Computed values

Crystal, Symmetry, System, Theory, Remark, Result
reaction cyclo[C(CH2CH3)(SiH2)CHCHCHCH]* → cyclo[C(CH2CH3)(SiH)CHCHCHCH]* + H* on Ni/Si-terminated NiSi(010) (axes b < a < c), -, -, RPBE//rev-vdW-DF2, -, E_a from the adsorbed reactant 0.19 eV
monoclinic β-Ga2O3 (C2/m) with 2.5% of the Ga atoms replaced by Zr (9.5×10²⁰ cm⁻³), -, "neutral dopant in a periodic supercell, site coordinated by 6 O, undoped r2SCAN lattice parameters, without SOC", LAK on r2SCAN geometries, not checked against measurements, free electrons per dopant 1
Si, Fd-3m, "Bi on Si's site at the extrinsic stacking fault on (111), charge 0, with its carrier, as in a heavily doped crystal", PBEsol on rescaled r2SCAN geometries (VASP), not checked against measurements, "ΔE_seg (site adjacent to the fault plane, nearest position, negative = segregation favored) -0.004 eV; segregation energy at the lowest-energy site near the fault (negative = bound) -0.040 eV"
"InGaZnO4 (amorphous, low density, 5.53 g/cm³)", -, "H atom (of a hydroxyl; nearest O at 0.973 and 2.01 Å; its O has Zn at 1.93 Å (which has 4 O), Zn at 1.98 Å (5 O)) at interstitial H (charge -1; as a hydroxyl; nearest metals Zn at 2.4 Å, Zn at 2.6 Å, In at 2.8 Å, Zn at 3.2 Å and In at 3.3 Å)", LAK on r2SCAN geometries, "such values missed their lab check, which had only other elements; a learned potential made the glass; metals trap two of the electrons, and in HSE06 such forms are almost never as stable as charge +1", C_Q(²H) 0.272 MHz; EFG tensor asymmetry 0.04
amorphous In-Ga-Zn oxide (In:Ga:Zn = 10:1:1), -, "O atom (bonded to 3 In at 2.00 to 2.18 Å), defect-free, quenched sample 1", LAK on r2SCAN geometries, such values missed their lab check; a learned potential made the glass, ¹⁷O quadrupole coupling C_Q (eQV_zz/h) 3.46 MHz
aqueous oxidation of the Si-Si bond of Si(OH)3-SiH3 (a cluster model of silicon) by peracetic acid with HF, -, "3 more explicit waters, c(etchant) = 1 mol/L, etchant preassembled, oxidation in multiple steps", ωB97M-V/SMD//B3LYP-D4, this method missed its lab check, gas-phase electronic energy component of the Gibbs free energy of activation at 25 °C 0.1 kJ/mol; continuum solvation contribution to the Gibbs energy of activation at 25 °C 20.2 kJ/mol; ΔZPE‡ at 25 °C 3.7 kJ/mol; finite-temperature enthalpy correction to the Gibbs free energy barrier (without ZPVE) at 25 °C -4.2 kJ/mol; entropic barrier −TΔS‡ at 25 °C 61.8 kJ/mol
amorphous SiO2 with 4.1 Si-CH3 per nm², -, "surface O atom (bonded to Si, and to In of the adsorbate; 2.3 Å below the adsorbate-free surface's top heavy atom) beside reacted InMe3 (split into C2H6In (on O) and CH3 (on Si)), coverage 0.69 per nm²", r2SCAN on r2SCAN+rVV10 geometries, "one small patch, and a learned potential made the glass; other products may be lower", "Bader charge on O in the ground state -1.48 e; O Bader charge (core-hole state, incl. hole charge) -0.85 e"
gas-phase ion-pair formation e⁻ + CoCp(CO)(PH3) → CoCp(CO)⁻ + PH3⁺ + e⁻, -, -, ωB97M-V//ωB97X-D3(BJ), not checked against measurements; the double hybrid and the other functionals disagree; spin-contaminated, thermodynamic threshold (T = 0 K) 9.73 eV
pristine Cu(111), -, "reacted Fe(CO)5 (split into C4FeO4 (on Cu) and CO (on Cu)), coverage 1.14 × 10¹⁴ cm⁻²", r2SCAN on r2SCAN+rVV10 geometries, other products may be lower, post-adsorption work function φ 5.48 eV
gaseous ZrCl(NMe2), -, name: chloro(dimethylamido)zirconium, r2SCAN-D4//ωB97X-D3(BJ), not checked against measurements; a ground state's spin is unsure, first vertical ionization energy 6.46 eV; IE_ad 6.16 eV; vertical electron affinity 0.61 eV; EA_ad 0.70 eV
"hydroxylated (-111) surface of monoclinic ZrO2, with 4.5 bridging OH groups per nm²", -, "reaction O-[C4H12NSi]* + Hf(NMe2)4 → O-Hf(NMe2)3* + [C4H12NSi]NMe2* (Hf(NMe2)4 = tetrakis(dimethylamido)hafnium) at a full inhibitor layer of bis(dimethylamino)dimethylsilane (bound by SiMe2(NMe2)2 + H* → SiC4H12N* + C2H7N; 2.3 per nm²), at a gas pressure of 10 Pa, in a 1.33 nm² simulation cell", transition-state theory on rev-vdW-DF2//r2SCAN+rVV10, "not checked against measurements; from a constrained structure, not a true saddle; the final products' energy is unknown; the reference layer relaxed to a lower form; with estimated vibrations", "log10 of the net rate per site in s⁻¹ at 150 °C, ignoring competing reactions -52.3; log10 of the net rate per site in s⁻¹ at 250 °C, ignoring competing reactions -43.9; log10 of the net rate per site in s⁻¹ at 350 °C, ignoring competing reactions -38.1"
Al5 W1, P6322, "(10-11)-oriented surface, outer planes as cut: Al/Al/Al/W at depths of 0.0/0.3/0.7/1.0 Å", rev-vdW-DF2, not checked against measurements; the surface reconstructs far from this termination, electron work function 4.42 eV
the gas-phase dissociative electron attachment e⁻ + Ti(NMe2)(OH)2 → Ti(OH)2 + NMe2⁻, -, -, B2GP-PLYP-D3(BJ)//ωB97X-D3(BJ), not checked against measurements, thermodynamic threshold (T = 0 K) 3.08 eV
bare α-Al2O3(0001), -, "N atom (in C4H12NSi; bonded to 2 C and Si, and to Al of the surface) of the adsorbed product of the step SiMe2(NMe2)2 → SiMe2(NMe2)* + NMe2*, coverage 0.73 per nm²", HSE06 ΔSCF on r2SCAN+rVV10 geometries, not checked against measurements; the product may have lower forms, N 1s binding energy shift relative to N bonded to 2 C and one Si in gas-phase SiMe2(NMe2)2 1.01 eV
lithium–osmium neutral-atom pair in isolation, -, "lowest state found, E(AB) − E(A) − E(B)", scalar-relativistic Hartree-Fock, not checked against measurements, interatomic potential at 0.125 Å 9476.5 eV; interatomic potential at 0.15 Å 6741.4 eV; interatomic potential at 0.2 Å 3719.0 eV; interatomic potential at 0.25 Å 2261.5 eV; interatomic potential at 0.3 Å 1481.1 eV; interatomic potential at 0.35 Å 1015.0 eV
Al1 Ni1, Pm-3m, "tungsten diffusion by exchange with a vacancy, replacing nickel, with a nickel-site vacancy as its partner", PBEsol on r2SCAN geometries, the same calculation in r2SCAN missed its lab check; an upper bound, E_a for diffusion at constant c_v 2.57 eV